DFT-PBEsol run on VSn2 (P6_222), (0001) facet, slab thickness = 4.9 Å finished: magnetization M = 0.94 μB per atom
DFT (LDA) run on YAu3Ga2 (C2/m), (100) surface, 15.2 Å film finished: E_vac − E_F = 4.60 eV
DFT-PBEsol run on MnRu2As (Fm-3m), Co substituting for Ru, 1 in 16 finished: lattice constant a = 5.945 Å, ⟨d_NN⟩ (dopant site, 8-fold coordination) = 2.532 Å, volume change per atom = -0.641 %
DFT (LDA) run on Ba3IrO7 (P4/mbm) finished: calculated electronic band gap = 0.00 eV
DFT-PBEsol run on TiAuAl (I4mm), (1 1 0) facet, slab thickness = 10.4 Å finished: surface energy = 1.62 J/m2
DFT (LDA) run on Ag2Cu7Al3 (Imm2) finished: DOS within ~0.4 eV of E_F = 0.283 states/eV per atom
DFT-r2SCAN run on Sc5In2AlN8 (P2/m), neutral Sc-on-In antisite (site 2 of 2), 32-atom cell, from the pure elements finished: defect formation enthalpy ΔH_f = -4.56 eV
DFT (LDA) run on NbTeSe (Cm) finished: formation energy per atom = -0.67 eV atom⁻¹
Stillinger-Weber (force field) run on CdHg4STe4 (Imm2), (1 0 0) facet, slab thickness = 9.0 Å finished: surface energy = 0.48 J/m2
DFT-HSE06 run on cubic dizirconium carbide, (0 0 1) facet, slab thickness = 9.3 Å (remark: doubtful) finished: calculated electronic band gap = 0.27 eV
GFN1-xTB (tight binding) run on diamond (carbon), substitutional Co atom (Co_C), site fraction 1/54 (remark: doubtful) finished: calculated largest eigenvalue gap in the neighborhood of the Fermi level = 3.289 eV; vs experiment: C (diamond, Fd-3m): band gap = 5.45 eV (undoped)
HISS run on MgRh2Bi4 (R-3m), (10-11) facet, slab thickness = 3.9 Å finished: E_vac − E_F = 4.54 eV
DFT (LDA) run on YNi2SiP (I4mm), neutral vacant Si site (Va_Si), 25-atom supercell finished: DOS within ~0.4 eV of E_F = 0.568 states/eV per atom
MACE-MPA-0 (machine-learned potential) run on TiFeIrGa (F-43m), (110) surface, 8.4 Å film finished: surface energy = 1.92 J/m2
LAK run on Li2HfTiRh2Pb2 (P-4m2) finished: median energy of optical excitations = 2.764 eV, formation energy referenced to the F-43m phases of LiHfRhPb and LiTiRhPb = 1.974 meV atom⁻¹
DFT-r2SCAN run on Li3AlGa2O6 (Cm) finished: ε(0) = 8.8